Calculated properties

At the GGA-PBEsol level, Au substituting for Al in B2 RuAl (1 in every 16 substituted) shows a density of electronic states g(E) within roughly 0.4 eV on either side of the Fermi level of 0.793 states/eV per atom. At the HSE level, Mo substituting for Cr in Ta3W4Cr (P4/mmm) (1 in 4) shows a density of electronic states g(E) within roughly 0.4 eV on either side of the Fermi level of 0.477 states/eV per atom. According to GGA-PBEsol, Cr substituting for Mo (next to 2 Mo, 4 Nb and 2 Ti) in TiNb$_{2}$Mo$_{5}$ (I4/mmm, no. 139) (x_Cr = 20%) has a density of electronic states g(E) within roughly 0.4 eV on either side of the Fermi level of 0.882 states/eV per atom. At the GGA-PBEsol level, SrAs$_{3}$ (C2/m, no. 12) shows a density of electronic states g(E) within roughly 0.4 eV on either side of the Fermi level of 0.163 states/eV per atom. According to LDA, a neutral N interstitial in Hf$_{3}$B$_{2}$Bi (P6$_{3}$/mmc, no. 194) (36-atom simulation cell) has a density of electronic states g(E) within roughly 0.4 eV on either side of the Fermi level of 0.398 states/eV per atom. At the GGA-PBEsol level, Zr substituting for Hf in HfTa$_{5}$N$_{6}$ (P$\bar{3}$m1, no. 164) (1 in every 4 substituted) shows a density of electronic states g(E) within roughly 0.4 eV on either side of the Fermi level of 0.302 states/eV per atom. According to GGA-PBEsol, Si substituting for Al in SrPt$_{3}$Al$_{2}$ (P6/mmm, no. 191) (x_Si = 16.7%) has a density of electronic states g(E) within roughly 0.4 eV on either side of the Fermi level of 0.301 states/eV per atom. At the r²SCAN+rVV10 level, a neutral Mg vacancy (site 3 of 3) in Mg5Pt6Ni (Immm) (36-atom cell) shows a density of electronic states g(E) within roughly 0.4 eV on either side of the Fermi level of 0.499 states/eV per atom. At the HISS level, a neutral vacant Ca site in Ca$_{2}$MgPt$_{7}$P$_{3}$ (I$\bar{4}$m2, no. 119) (26-atom simulation cell) shows a density of electronic states g(E) within roughly 0.4 eV on either side of the Fermi level of 0.258 states/eV per atom. According to HSE, In substituting for Zn in Mg$_{3}$Y$_{3}$AgCuZn (P3, no. 143) (1 in every 6 substituted) has a density of electronic states g(E) within roughly 0.4 eV on either side of the Fermi level of 0.665 states/eV per atom. At the MS2 level, a neutral Ru vacancy (next to 2 Nb, 5 Ru and 6 Ta) in Ta5NbRu6 (C2/m) (24-atom cell) shows a density of electronic states g(E) within roughly 0.4 eV on either side of the Fermi level of 0.634 states/eV per atom. At the r²SCAN+D3(BJ)-ATM level, Ir substituting for Ti in corundum-type Ti$_{2}$O$_{3}$ (R$\bar{3}$c, no. 167) (1 in every 16 substituted) shows a density of electronic states g(E) within roughly 0.4 eV on either side of the Fermi level of 0.536 states/eV per atom. According to HSE, neutral antisite Si on the Ir sublattice (site 1 of 3) in La$_{2}$Ir$_{3}$CoSi$_{4}$ (P$\bar{4}$m2, no. 115) (30-atom simulation cell) has a density of electronic states g(E) within roughly 0.4 eV on either side of the Fermi level of 0.287 states/eV per atom. According to r²SCAN, MgPd$_{7}$Te$_{2}$ (I4/mmm, no. 139) has a density of electronic states g(E) within roughly 0.4 eV on either side of the Fermi level of 0.440 states/eV per atom. According to HSEsol, a substitutional Pb dopant (14-fold site) in Ti (P6/mmm, no. 191) (1 in every 36 substituted) (remark: doubtful: the average over energy may be far from the value at the Fermi level itself, and can even change the other way) has a density of electronic states g(E) within roughly 0.4 eV on either side of the Fermi level of 0.648 states/eV per atom. At the GAM level, MgCu$_{5}$Ga$_{2}$ (P4/mmm, no. 123) shows a density of electronic states g(E) within roughly 0.4 eV on either side of the Fermi level of 0.250 states/eV per atom. According to r²SCAN, As substituting for Si in Fe$_{2}$GaSi (P4/mmm, no. 123) (1 in every 8 substituted) (remark: doubtful) has a density of electronic states g(E) within roughly 0.4 eV on either side of the Fermi level of 0.725 states/eV per atom, a M$_{tot}$ per cell of 0.000 Bohr magnetons, a largest local magnetic moment (spin contribution) of 0.000 Bohr magnetons and a spin polarization P close to the Fermi level of -9.30 %. According to LDA, W$_{7}$Cr$_{6}$ (R$\bar{3}$m, no. 166) has a density of electronic states g(E) within roughly 0.4 eV on either side of the Fermi level of 1.036 states/eV per atom. According to rev-vdW-DF2, CaMgScIn (F$\bar{4}$3m, no. 216) has a density of electronic states g(E) within roughly 0.4 eV on either side of the Fermi level of 0.688 states/eV per atom. At the vdW-DF2 level, Cu substituting for Ag in La$_{5}$Ag$_{2}$Sb (I4/mcm, no. 140) (1 in every 8 substituted) shows a density of electronic states g(E) within roughly 0.4 eV on either side of the Fermi level of 1.355 states/eV per atom. At the r²SCAN level, Co substituting for Ni in ZrIr2Ni (P4/mmm) (1 in 8) shows a density of electronic states g(E) within roughly 0.4 eV on either side of the Fermi level of 0.721 states/eV per atom. At the r²SCAN+SOC level, a neutral B interstitial in Hf$_{2}$Nb$_{2}$CN$_{3}$ (P2/m, no. 10) (32-atom simulation cell) shows a density of electronic states g(E) within roughly 0.4 eV on either side of the Fermi level of 0.302 states/eV per atom. At the GGA-PBEsol level, Cd substituting for In (4-fold site) in Sr$_{2}$Pd$_{2}$In$_{3}$ (C2/m, no. 12) (1 in every 12 substituted) shows a density of electronic states g(E) within roughly 0.4 eV on either side of the Fermi level of 0.501 states/eV per atom. At the r²SCAN level, neutral antisite Sb on the Y sublattice in Y$_{2}$Sc$_{2}$CSb$_{2}$ (I4/mmm, no. 139) (35-atom simulation cell) shows a density of electronic states g(E) within roughly 0.4 eV on either side of the Fermi level of 0.659 states/eV per atom. According to r²SCAN, a Si atom occupying an Al lattice site (next to 6 Al, 2 Mo, 2 Rh and 2 W) in WMoRhAl5 (No. 123) (1 in 20) has a density of electronic states g(E) within roughly 0.4 eV on either side of the Fermi level of 0.595 states/eV per atom. According to HSE, a neutral vacant Mg site in Mg$_{3}$Sc$_{3}$Rh$_{2}$ (P$\bar{6}$2m, no. 189) (24-atom simulation cell) has a density of electronic states g(E) within roughly 0.4 eV on either side of the Fermi level of 0.513 states/eV per atom. According to GGA-PBEsol, In substituting for Ge (next to 2 Ge, 3 Si, 3 Ti and 2 Zr) in ZrTi$_{3}$Ge$_{3}$Si$_{5}$ (P2, no. 3) (1 in every 9 substituted) has a density of electronic states g(E) within roughly 0.4 eV on either side of the Fermi level of 0.402 states/eV per atom. According to r²SCAN, Ni substituting for Al (site 1 of 3) in orthorhombic MnAl$_{6}$ (1 in every 24 substituted) has a density of electronic states g(E) within roughly 0.4 eV on either side of the Fermi level of 0.441 states/eV per atom. According to r²SCAN, a neutral vacant W site in V$_{3}$WAl$_{2}$C$_{2}$ (P3m1, no. 156) (32-atom simulation cell) has a density of electronic states g(E) within roughly 0.4 eV on either side of the Fermi level of 0.500 states/eV per atom. According to r²SCAN, a neutral N vacancy (next to 1 Al and 3 Nb) in Nb3AlC2N2 (P3m1) (32-atom cell) has a density of electronic states g(E) within roughly 0.4 eV on either side of the Fermi level of 0.393 states/eV per atom. At the HSE level, Si substituting for Ru in Ru$_{2}$Al$_{3}$ (I4/mmm, no. 139) (1 in every 10 substituted) shows a density of electronic states g(E) within roughly 0.4 eV on either side of the Fermi level of 0.241 states/eV per atom. At the v2-sregTM level, Ti substituting for vanadium (site 1 of 2) in V$_{3}$Mo$_{5}$N$_{8}$ (P$\bar{6}$m2, no. 187) (x_Ti = 16.7%) (remark: doubtful: the cells may be in different spin or electronic states, so their differences needn't come from the stated change) shows a density of electronic states g(E) within roughly 0.4 eV on either side of the Fermi level of 0.447 states/eV per atom.